Calculated properties

compound	case	functional	remark	maximum total ionisation cross section by electron impact [Å²]	electron energy at the peak of the ionisation cross section [eV]
gaseous ReOF3	name: trifluorooxorhenium	binary-encounter-Bethe (BEB) theory on Hartree-Fock orbitals with an ωB97M-V threshold	not checked against measurements; Hartree-Fock's electronic state may differ from DFT's	7.62	116